Calculated properties

crystal  theory  remark  n-SBH [eV]  p-SBH [eV]
ErSi deposited on InAlP2(001)  r2SCAN with HSE06 band edges  this method failed a lab check: a barrier's change between two contacts on one III–V crystal; this method failed a lab check: a barrier's change between two nitrides or other such compounds on Si or Ge; 4f levels left out  0.95  1.28
Fm-3m K2O(110) contacted by P-62m Pd2Si(10-10)  r2SCAN+rVV10 with HSE06 band edges  this method failed a lab check: a barrier's change between two metals on one substrate  2.12  1.10
Ag3In deposited on GaN(000-1)  r2SCAN with HSE06 band edges  this method failed its lab check  1.61  1.54
PtIn2 deposited on AlGaN2(10-10)  r2SCAN with HSE06 band edges  this method failed its lab check  2.01  2.17